rev-vdW-DF2//r2SCAN+rVV10 run on α-cristobalite SiO2(101) with 4.9 single silanols per nm², reaction O-Al(OiPr)2* + H2O → O-Al(OH)(OiPr)* + iPrOH (co-reactant's ligand exchange; following O-H* + Al(OiPr)3 → O-Al(OiPr)2* + iPrOH; the grafted Al is bonded to one O and one OH of the surface), 1.63 nm² cell (remark: not checked against measurements) finished: adsorption energy E_ads of the reactant (negative = exothermic) = -1.04 eV, E_rxn (non-interacting reactants to non-interacting products) = 1.06 eV, ΔE from infinitely separated reactants to infinitely separated products for the best of the sites tested = 0.14 eV, ΔE (separated reactants → adsorbed products, before desorption) = -0.83 eV, energy of desorption of the volatile reaction product = 1.90 eV